* LiCaCu$_2$As$_2$ [P6$_3$/mmc, No. 194]: DFT (PBE) net moment 0.00 μB/atom
* U3Si2B4 [Cmmm]: r2SCAN meta-GGA net moment 0.00 μB/atom
* LiNiAs [P6$_3$/mmc, No. 194]: DFT (PBE) net moment 0.00 μB/atom
* SrMgNiH4 [P213]: r2SCAN meta-GGA net moment 0.00 μB/atom
* CsLiCdSe$_2$ [P4$_2$/mmc, No. 131]: r2SCAN meta-GGA net moment 0.00 μB/atom
* VMnP$_2$ [Pmn2$_1$, No. 31]: r2SCAN meta-GGA net moment 0.00 μB/atom
* Li$_2$CuAg$_2$Al [I4/mmm, No. 139]: r2SCAN meta-GGA net moment 0.00 μB/atom
* Sc3TiFe2Si4 [Cm]: DFT (PBE) net moment 0.00 μB/atom
* cesium tetrafluoroaluminate (CsAlF$_4$) [I-42m, No. 121]: DFT (PBE) net moment 0.00 μB/atom
* Na$_5$N$_8$ [I4/mmm, No. 139]: r2SCAN meta-GGA net moment 0.00 μB/atom
* CaAlSiH [P3m1]: r2SCANh net moment 0.00 μB/atom
* copper manganite (CuMn$_2$O$_4$) [Imma, No. 74]: r2SCAN meta-GGA net moment 0.43 μB/atom
* BiPt2O4 [I41/a]: DFT (PBE) net moment 0.00 μB/atom
* C$_3$H$_3$S$_2$Br [Cmcm, No. 63]: r2SCAN+D4 net moment 0.00 μB/atom
* Ba$_2$Mg$_{15}$Al$_2$ [R-3m, No. 166]: r2SCAN meta-GGA net moment 0.00 μB/atom
* TlScSe$_2$ [R-3m, No. 166]: r2SCAN+rVV10 net moment 0.00 μB/atom